Simulation summary

Compound  Symmetry  Functional  Result
BaPd5Sn3  Cmcm  DFT (r2SCAN)  ħω_p (intraband, unscreened) 3.21 eV; smallest eigenvalue of the unscreened plasma frequency tensor 2.85 eV; first (lowest) plasmon energy 11.24 eV; Q_LSP (−ε′/ε″) at 633 nm 0.41; solar absorptance of an opaque sample 38 %; visible transmittance T_vis at a film thickness of 10 nm 33 %
SrAg2GaAl  Imm2  DFT (r2SCAN)  ħω_p (intraband, unscreened) 5.14 eV; smallest eigenvalue of the unscreened plasma frequency tensor 4.77 eV; first (lowest) plasmon energy 11.40 eV; Q_LSP (−ε′/ε″) at 633 nm 0.28; solar absorptance of an opaque sample 36 %; visible transmittance T_vis at a film thickness of 10 nm 22 %
CaBi4  C2/c  r2SCAN+rVV10  ħω_p (intraband, unscreened) 3.44 eV; smallest eigenvalue of the unscreened plasma frequency tensor 3.21 eV; first (lowest) plasmon energy 13.78 eV; Q_LSP (−ε′/ε″) at 633 nm 0.20; solar absorptance of an opaque sample 36 %; visible transmittance T_vis at a film thickness of 10 nm 15 %
La3Mg7Al4  C2/m  DFT (r2SCAN)  ħω_p (intraband, unscreened) 2.42 eV; smallest eigenvalue of the unscreened plasma frequency tensor 2.05 eV; first (lowest) plasmon energy 11.72 eV; Q_LSP (−ε′/ε″) at 633 nm 0.26; solar absorptance of an opaque sample 38 %; visible transmittance T_vis at a film thickness of 10 nm 21 %
Pd8Zn2Bi  C2/m  DFT (r2SCAN)  ħω_p (intraband, unscreened) 4.11 eV; smallest eigenvalue of the unscreened plasma frequency tensor 3.38 eV; Q_LSP (−ε′/ε″) at 633 nm 0.41; solar absorptance of an opaque sample 35 %; visible transmittance T_vis at a film thickness of 10 nm 25 %; width of the hyperbolic region 0.00 eV
La2Zn3InGa4  P-4m2  DFT (r2SCAN)  ħω_p (intraband, unscreened) 4.05 eV; smallest eigenvalue of the unscreened plasma frequency tensor 2.78 eV; first (lowest) plasmon energy 13.13 eV; solar absorptance of an opaque sample 40 %; visible transmittance T_vis at a film thickness of 10 nm 17 %; width of the hyperbolic region 0.00 eV
D0a TiCu3  -  DFT (r2SCAN)  ħω_p (intraband, unscreened) 3.81 eV; smallest eigenvalue of the unscreened plasma frequency tensor 3.16 eV; first (lowest) plasmon energy 6.41 eV; solar absorptance of an opaque sample 44 %; visible transmittance T_vis at a film thickness of 10 nm 26 %; width of the hyperbolic region 0.00 eV
Sr2MgGeN  P4/mmm  DFT (r2SCAN)  ħω_p (intraband, unscreened) 2.77 eV; smallest eigenvalue of the unscreened plasma frequency tensor 1.61 eV; first (lowest) plasmon energy 9.99 eV; solar absorptance of an opaque sample 61 %; visible transmittance T_vis at a film thickness of 10 nm 43 %; width of the hyperbolic region 0.55 eV
Sc6P5  C2/m  DFT (r2SCAN)  ħω_p (intraband, unscreened) 2.55 eV; smallest eigenvalue of the unscreened plasma frequency tensor 2.46 eV; first (lowest) plasmon energy 17.10 eV; solar absorptance of an opaque sample 60 %; visible transmittance T_vis at a film thickness of 10 nm 30 %; width of the hyperbolic region 0.00 eV
LaPd8Al4  I4/mmm  DFT (r2SCAN)  ħω_p (intraband, unscreened) 4.46 eV; smallest eigenvalue of the unscreened plasma frequency tensor 4.37 eV; first (lowest) plasmon energy 12.95 eV; Q_LSP (−ε′/ε″) at 633 nm 0.30; solar absorptance of an opaque sample 37 %; visible transmittance T_vis at a film thickness of 10 nm 28 %
Mg4Rh2Cu  R-3m  DFT (r2SCAN)  ħω_p (intraband, unscreened) 5.00 eV; smallest eigenvalue of the unscreened plasma frequency tensor 4.59 eV; first (lowest) plasmon energy 12.57 eV; Q_LSP (−ε′/ε″) at 633 nm 0.68; solar absorptance of an opaque sample 32 %; visible transmittance T_vis at a film thickness of 10 nm 30 %
La3Cu4Ga2  C2/m  DFT (r2SCAN)  ħω_p (intraband, unscreened) 3.26 eV; smallest eigenvalue of the unscreened plasma frequency tensor 2.81 eV; first (lowest) plasmon energy 12.36 eV; Q_LSP (−ε′/ε″) at 633 nm 0.51; solar absorptance of an opaque sample 37 %; visible transmittance T_vis at a film thickness of 10 nm 30 %
Zr3TaC4  Cmmm  DFT (r2SCAN)  ħω_p (intraband, unscreened) 5.22 eV; first (lowest) plasmon energy 16.84 eV; solar absorptance of an opaque sample 54 %; visible transmittance T_vis at a film thickness of 10 nm 34 %; width of the hyperbolic region 0.00 eV; average imaginary part of the interband relative permittivity (800–2500 nm) 6.8
SrCa2  P-3m1  DFT (r2SCAN)  ħω_p (intraband, unscreened) 3.52 eV; smallest eigenvalue of the unscreened plasma frequency tensor 3.38 eV; first (lowest) plasmon energy 4.09 eV; above-plasmon transparency window width 0.00 eV; Q_LSP (−ε′/ε″) at 633 nm 2.1; solar absorptance of an opaque sample 27 %
ScRh6SiAs3  P-6m2  DFT (r2SCAN)  ħω_p (intraband, unscreened) 2.95 eV; smallest eigenvalue of the unscreened plasma frequency tensor 2.74 eV; first (lowest) plasmon energy 21.30 eV; solar absorptance of an opaque sample 47 %; visible transmittance T_vis at a film thickness of 10 nm 23 %; width of the hyperbolic region 0.00 eV
Sc3Ru3SiP2  P-62m  DFT (r2SCAN)  ħω_p (intraband, unscreened) 3.91 eV; smallest eigenvalue of the unscreened plasma frequency tensor 1.22 eV; first (lowest) plasmon energy 20.23 eV; solar absorptance of an opaque sample 47 %; visible transmittance T_vis at a film thickness of 10 nm 24 %; width of the hyperbolic region 1.12 eV
Hf4NbRh3  Pmmm  DFT (r2SCAN)  ħω_p (intraband, unscreened) 4.36 eV; smallest eigenvalue of the unscreened plasma frequency tensor 3.07 eV; first (lowest) plasmon energy 12.43 eV; Q_LSP (−ε′/ε″) at 633 nm 0.25; solar absorptance of an opaque sample 38 %; visible transmittance T_vis at a film thickness of 10 nm 25 %
MgAu5  P-62m  DFT (r2SCAN)  ħω_p (intraband, unscreened) 7.60 eV; smallest eigenvalue of the unscreened plasma frequency tensor 7.30 eV; Q_LSP (−ε′/ε″) at 633 nm 2.5; solar absorptance of an opaque sample 21 %; visible transmittance T_vis at a film thickness of 10 nm 46 %; width of the hyperbolic region 0.00 eV
SrAu5Al3  Cmcm  DFT (r2SCAN)  ħω_p (intraband, unscreened) 4.31 eV; smallest eigenvalue of the unscreened plasma frequency tensor 3.77 eV; Q_LSP (−ε′/ε″) at 633 nm 0.67; solar absorptance of an opaque sample 33 %; visible transmittance T_vis at a film thickness of 10 nm 27 %; width of the hyperbolic region 0.00 eV
ScCo2B6  Immm  DFT (r2SCAN)  ħω_p (intraband, unscreened) 2.88 eV; smallest eigenvalue of the unscreened plasma frequency tensor 1.93 eV; first (lowest) plasmon energy 22.72 eV; solar absorptance of an opaque sample 50 %; visible transmittance T_vis at a film thickness of 10 nm 28 %; width of the hyperbolic region 0.01 eV
Hf3NbC4  Cmmm  DFT (r2SCAN)  ħω_p (intraband, unscreened) 5.27 eV; smallest eigenvalue of the unscreened plasma frequency tensor 5.19 eV; first (lowest) plasmon energy 17.23 eV; solar absorptance of an opaque sample 53 %; visible transmittance T_vis at a film thickness of 10 nm 34 %; width of the hyperbolic region 0.00 eV
Hf3RhIr2  P4/mmm  DFT (r2SCAN)  ħω_p (intraband, unscreened) 6.28 eV; smallest eigenvalue of the unscreened plasma frequency tensor 4.57 eV; first (lowest) plasmon energy 15.94 eV; Q_LSP (−ε′/ε″) at 633 nm 0.46; solar absorptance of an opaque sample 39 %; visible transmittance T_vis at a film thickness of 10 nm 41 %
Ag5Au3  I-4m2  DFT (r2SCAN)  ħω_p (intraband, unscreened) 8.00 eV; smallest eigenvalue of the unscreened plasma frequency tensor 7.87 eV; Q_LSP (−ε′/ε″) at 633 nm 7.7; solar absorptance of an opaque sample 14 %; visible transmittance T_vis at a film thickness of 10 nm 62 %; width of the hyperbolic region 0.00 eV
SrAu2Bi2  I4/mmm  r2SCAN+rVV10  ħω_p (intraband, unscreened) 5.58 eV; smallest eigenvalue of the unscreened plasma frequency tensor 1.88 eV; first (lowest) plasmon energy 11.46 eV; solar absorptance of an opaque sample 40 %; visible transmittance T_vis at a film thickness of 10 nm 26 %; width of the hyperbolic region 0.81 eV